rhombohedral Ni3C, +2% biaxial strain in the (10-10) plane by PET-OMAD-S (machine-learned potential) (remark: without LO-TO splitting) → maximum zone-center phonon frequency (no LO-TO splitting) 707 cm^-1